Simulation summary

- P on Se's site beside a vacancy of Se across the layer in free-standing monolayer 2H-WSe₂: rev-vdW-DF2 (remark: a lower bound, as the guest's own compounds aren't counted; not checked against measurements) formation energy when neutral (W-rich, with P from black P) 2.49 eV, formation energy when neutral (Se-rich, with P from black P) 3.97 eV
- B interstitial inside the layer of free-standing monolayer 2H-MoS₂: r2SCAN+rVV10 (remark: the same atoms are lower as another defect; not checked against measurements) formation energy when neutral (from α-B) 3.63 eV